We ran PET-MAD-S 1.6 (machine-learned potential) on RaAg2SnSe4 [I222] and found that its enthalpy of formation is -0.9 eV atom⁻¹.
When HfTiGe [I4/mmm, No. 139] is calculated with MACE-MPA-0 (machine-learned potential), the bulk modulus is 146 GPa.
When N substituting for O (N_O) (6-fold site) in Fr₃MnO₄ [Imm2, No. 44] (1 in 16) is calculated with DFT-r2SCAN, the total spin moment per cell is 7 μB and the maximum site-projected spin moment is 1.558 μB.
When Sn substituting for Al (site 1 of 3) in In3Ga2Al3As8 [Cm] (1 in 9) is calculated with DFT-r2SCAN (remark: doubtful), the substitutional energy is 1.8 eV.
We ran r2SCANh on In₅Ga₃Te₂Se₄S₂ [Pm, No. 6] (remark: doubtful: it includes the strain energy of another functional's geometry) and found that its mixing enthalpy with respect to P2/m Ga₄TeSe₂S and P2/m In₄TeSe₂S is 13.92 meV per atom.
When RuCu₃Al₈ [Pm3̄m, No. 221] is calculated with DFT-r2SCAN, the DOS within ~0.4 eV of E_F is 0.401 states/eV per atom.
When a (001) film of CaPtH4 (about 10 Å thick (on the ordered crystal's own axes), with Br for the outermost H) is calculated with TM, the DOS within ~0.2 eV of E_F is 0.214 states/eV per atom.
We ran DFT-PBEsol on the (001) surface of K2TlVSe4 [I-42m] (11.4 Å film) and found that its electron affinity (EA) is 4.4 eV.
We ran DFT-PBEsol on ZrIrCoZn [F4̄3m, No. 216] and found that its DOS within ~0.4 eV of E_F is 0.414 states/eV per atom.
When the (010) surface of Sc₅BiSe₄ [Immm, No. 71] (8.3 Å film) is calculated with HSEsol, the calculated energy band gap is 0.0 eV.
When TiRhCoSn [F-43m] is calculated with DFT-r2SCAN (remark: not the ground state), the V/N is 15 A^3/atom.
We ran HSE12 on V₅Se₄ [I4/m, No. 87] and found that its DOS within ~0.4 eV of E_F is 0.380 states/eV per atom.
We ran WC on ZnGeSe [P3m1] and found that its DOS within ~0.4 eV of E_F is 0.337 states/eV per atom.
We ran DFT-r2SCAN on Cd4SSe3 [P3m1] and found that its lattice parameter a is 4.295 Å and its unit-cell edge length c is 28.01 Å.
When the (100) surface of ZrPd₂Al₅ [I4/mmm, No. 139] (4.1 Å film) is calculated with BEEF-vdW, the DOS within ~0.2 eV of E_F is 0.671 states/eV per atom.
When the (0001) surface of Ta₂WCo₉ [P3̄m1, No. 164] (18.6 Å film) is calculated with DFT-HSE06, the vacuum work function is 5.1 eV.